Computed values

Si(100)-(2×1), with one H on each dimer atom, reaction Si-H* + TiBr4 → Si-TiBr3* + HBr, 1.18 nm² cell
functional: r²SCAN+rVV10
length of the new Ti-Si bond in the product: 2.53 Å